DFT results

We ran MACE-MPA-0 (machine-learned potential) on rhombohedral Al2PSb (space group R3m, No. 160) ((0001) in-plane biaxial strain of -1%) and found that its E(ε) − E(0) is 2.055 meV per atom and its ⟨σ∥⟩ (tension positive) is -1.341 GPa. When tetragonal SrLi4Se2I2 (space group P4/mmm, No. 123) is calculated with LAK, the calculated band gap Eg is 2.50 eV.